Computed values

compound & method & remark & specific resistance [fΩ m²] & mean electron reflection probability [%] & Landauer conductance per area [×10¹⁵ S/m²] \\
\hline
(211) twin boundary of NiSi with the MnP structure & r2SCAN + Landauer transport & this method missed its lab check on pure metals' clean boundaries & 1.50 & 48.4 & 0.3232 \\